First-principles data

At the LDA level, Ga5B3N7Sb [P3m1] (remark: doubtful: it includes the strain energy of another functional's geometry) shows a heat of formation of -0.6 eV/atom.